DFT results

RPBE//rev-vdW-DF2 run on dissociation of adsorbed AlH2F into adsorbed AlHF and H on W(110) (remark: no saddle, as the path falls straight to the products) finished: energy of the proposed path's top above the adsorbed reactant = 0.02 eV, energy of the proposed path's top relative to the gas-phase reactant = -2.85 eV
rev-vdW-DF2 run on the reaction Cu(CH3N(CH3)CH2C(CH3)O)(dmap)* → Cu(dmap)* + CH3N(CH3)CH2C(CH3)O* on Cu(111), dmap: 1-dimethylamino-2-propoxide (remark: this method missed its lab check; no saddle was found on the path) finished: energy of the proposed path's top above the adsorbed reactant = 0.14 eV
RPBE//rev-vdW-DF2 run on surface reaction O3* → O2* + O* on the (111) face of iridium at an initial methylcyclopentadienyl (MeCp) coverage of 1.2 nm⁻², periodic surface cell of 1.61 square nanometres (remark: an adsorbed state may be short-lived; it may split as it lands; no saddle, as the path falls straight to the products) finished: energy of the proposed path's top above the adsorbed reactant = 0.05 eV
rev-vdW-DF2 run on reaction O2* → 2 O* on Ru(0001) precovered with 2.0 tmm per nm², 1.02 nm² cell, tmm: trimethylenemethane (remark: this method missed its lab check on clean surfaces' barriers; an adsorbed state may be short-lived; it may split as it lands; no saddle, as the path falls straight to the products; the top lies below the separated reactants or products) finished: energy of the proposed path's top above the adsorbed reactant = -0.06 eV
r2SCAN+rVV10//rev-vdW-DF2 run on the reaction SiBr* → Br* + Si* on Si-terminated NbSi2(10-12) (remark: the same calculation in rev-vdW-DF2 missed its lab check; no saddle, as the path falls straight to the products) finished: energy of the proposed path's top above the adsorbed reactant = 0.72 eV
RPBE//rev-vdW-DF2 run on MoO(HCl)(NH)Cl3_ads → MoO(NH)Cl3_ads + HCl_ads on Mo2N(001) (β phase, Mo/N surface termination) (remark: no saddle, as the path falls straight to the products; the top lies below the separated reactants or products) finished: energy of the proposed path's top above the adsorbed reactant = -0.10 eV
rev-vdW-DF2 run on reaction Co(CH3CH(CH2)NC(CH3)NCH(CH3)CH3)(iPr-amd)* → Co(iPr-amd)* + CH3CH(CH2)NC(CH3)NCH(CH3)CH3* on Co(0001), iPr-amd: N,N'-diisopropylacetamidinate (remark: this method missed its lab check; the barrier may be far too high, as the path may not begin at the reactant's lowest pose; no saddle was found on the path) finished: energy of the proposed path's top above the adsorbed reactant = 1.18 eV
rev-vdW-DF2 run on reaction Ti(C6H6)* → Ti* + C6H6* on Si-terminated TiSi(210) (axes b < c < a) (remark: this method missed its lab check; no saddle was found on the path) finished: energy of the proposed path's top above the adsorbed reactant = 1.77 eV
optB88-vdW//rev-vdW-DF2 run on Rh–ring bond cleavage in Rh(cyclo[CCHCHCHCH])(CH2CHCHCH2)* on Rh(211) to give adsorbed Rh(CH2CHCHCH2) and adsorbed cyclo[CCHCHCHCH] (remark: the same calculation in rev-vdW-DF2 missed its lab check; no saddle, and the path may rise further) finished: energy of the proposed path's top above the adsorbed reactant = 0.52 eV
rev-vdW-DF2 run on Al(CH3)Br2* dissociation to AlBr2* + CH3* on Al3Ta(110)-Al (remark: this method missed its lab check; no saddle, and the path may rise further; the top lies below the separated reactants or products) finished: energy of the proposed path's top above the adsorbed reactant = 0.43 eV, energy of the proposed path's top relative to the gas-phase reactant = -1.65 eV
RPBE//rev-vdW-DF2 run on rearrangement of Hf(NH)Cl* into Hf(HCl)N* on the Hf/N termination of HfN(100) (remark: the program warned about an electronic state; probably too high; no saddle, and the path may rise further; a reactant or product has no intact minimum) finished: energy of the proposed path's top above the adsorbed reactant = 2.98 eV
rev-vdW-DF2 run on reaction Cu(acac)2* → Cu(acac)* + acac* on Al-terminated θ-CuAl2(001) precovered with 1.6 CH3CH(CH2)CH3 per nm², 1.83 nm² cell, acac: acetylacetonate (remark: this method missed its lab check on clean surfaces' barriers; a bond is so stretched that an adsorbate may be little more than its pieces; the layer rearranges into a lower form than its reference; a pose with a barely broken bond is lower; an adsorbed state may be short-lived; it may split as it lands; the surface itself rearranges; counts from the reactant's rearranged layer; no saddle, as the path falls straight to the products; the top lies below the separated reactants or products) finished: energy of the proposed path's top above the adsorbed reactant = -0.01 eV
rev-vdW-DF2 run on reaction O2* → 2 O* on Al-terminated RuAl(100) precovered with 16.7 O per nm², periodic surface cell of 1.07 square nanometres (remark: this method missed its lab check on clean surfaces' barriers; the surface itself rearranges; the layer rearranges into a lower form than its reference; it may split as it lands; the layer has a lower arrangement that the search missed; the barrier may be too high, as the path starts above the reactants' lowest state; counts from the reactant's rearranged layer; the top may be too high, as its layer is in a higher form than the reactant's; no saddle was found on the path) finished: energy of the proposed path's top above the adsorbed reactant = 0.26 eV
optB88-vdW//rev-vdW-DF2 run on the reaction Co(CO)2(NO)* → Co(CO)2* + NO* on Co/Si-terminated CoSi(100) (remark: the same calculation in rev-vdW-DF2 missed its lab check; no saddle was found on the path) finished: energy of the proposed path's top above the adsorbed reactant = 0.24 eV
r2SCAN+rVV10//rev-vdW-DF2 run on Ta(CH3)* dissociation to Ta* + CH3* over Si-terminated TaSi2(10-12) (remark: the same calculation in rev-vdW-DF2 missed its lab check; an earlier saddle may be higher; no saddle, and the path may rise further) finished: energy of the proposed path's top above the adsorbed reactant = 0.52 eV
RPBE//rev-vdW-DF2 run on the reaction Ti(NH2)CpCl2* → Ti(HCl)Cp(NH)Cl* on N/Ti-terminated TiN(100) (remark: no saddle, and the path may rise further; the top lies below the separated reactants or products) finished: energy of the proposed path's top above the adsorbed reactant = 2.23 eV